DFT results

HSE06-D3(BJ)//r2SCAN+rVV10 predicts that the reaction Zn-O-H* + SiH(NMe2)3 → Zn-O-SiH(NMe2)2* + HNMe2 (next cycle's ligand exchange; following O-H* + ZnMe2 → O-ZnMe* + CH4 and then O-ZnMe* + H2O → O-Zn(OH)* + CH4; the grafted Zn is bonded to one O and one OH of the surface) on OH-terminated α-cristobalite SiO2(101) with 4.9 OH nm⁻² as single silanols (A_cell = 1.63 nm²) (remark: r2SCAN+rVV10 missed its lab check on barriers; a higher saddle may lie on the way; other bonds change too; the barrier may be largely the molecule's release from another site; the reference surface relaxed to a lower form) has a forward barrier from the adsorbed state of 0.41 eV and an overall barrier for reaction and desorption, taken as the largest uphill energy difference from any earlier to any later state of 0.41 eV.
rev-vdW-DF2//r2SCAN+rVV10 predicts that the reaction CH3* + H* → CH4(g) (recombinative desorption) at the two atoms of one dimer (Si-CH3 and Si-H) on otherwise H-covered 3C-SiC(001)-2×1 (1.52 nm² cell) (remark: r2SCAN+rVV10 missed its lab check on barriers; a higher saddle may lie on the way; other bonds change too) has an energy barrier of 3.38 eV and a reverse barrier from the adsorbed products of 1.02 eV.
r2SCAN+rVV10 gives the etch step (*Si)GeCl3 + Cl(g) → *Si• + GeCl4(g) (Cl• breaking the last Ge-Si back bond, from the Ge side; once the site has reacted with 2 Cl2) on Cl-terminated Si0.5Ge0.5(100)-(2×1) surface with one Cl per dimer atom (1.22 nm² cell, Ge site starting with 2.17, 2.18 and 2.19 Å bonds to Cl and one 2.53 Å bond to Si) (remark: this method missed its lab check on barriers; a lower path may exist; includes the strain of a crowded layer; one random arrangement of the alloy; semilocal DFT tends to lower or remove radicals' barriers) an activation energy Ea, referenced to the adsorbed state of 0.43 eV, a reverse barrier from the adsorbed products of 4.07 eV and an effective barrier including desorption, defined as the largest rise from any state to a later state of 0.43 eV.
RPBE//r2SCAN+rVV10 predicts that the etch step (*Si)2(*SiCl)SiCl + Br2(g) → (*Si)2SiBrCl + *SiBrCl (Br2 breaking the Si-Si dimer bond) on Cl-terminated Si(100)-(2×1) (one Cl per dimer atom) (A_cell = 1.18 nm²) (remark: r2SCAN+rVV10 missed its lab check on barriers; a lower path may exist) has a forward barrier from the adsorbed state of 1.42 eV and a transition-state energy relative to the separated reactants of 1.55 eV.
RPBE//r2SCAN+rVV10 predicts that the etch step (*Ge)2(*GeBr)GeBr + HF(g) → (*Ge)2GeBrF + *GeHBr (HF breaking the Ge-Ge dimer bond) on Br-terminated Ge(100)-(2×1) (one Br per dimer atom) (A_cell = 1.28 nm²) (remark: r2SCAN+rVV10 missed its lab check on barriers) has a forward barrier from the adsorbed state of 1.87 eV, a transition-state energy relative to the separated reactants of 2.15 eV, a ΔE‡_rev of 0.91 eV and an effective activation energy Ea,eff (greatest rise from any state to any later state) of 2.15 eV.
rev-vdW-DF2//r2SCAN+rVV10 gives the reaction N-H* + Y(MeCp)3 → N-Y(MeCp)2* + MeCpH (first ligand exchange) on (0001) face of β-Si3N4 bearing 6.0 NH2 and 6.0 NH per 100 Å² (A_cell = 1.50 nm²) (remark: r2SCAN+rVV10 missed its lab check on barriers) a forward barrier from the adsorbed state of 1.67 eV, a transition-state energy relative to the separated reactants of 0.74 eV, a reverse barrier from the adsorbed products of 0.70 eV and an overall barrier for reaction and desorption, taken as the largest uphill energy difference from any earlier to any later state of 1.67 eV.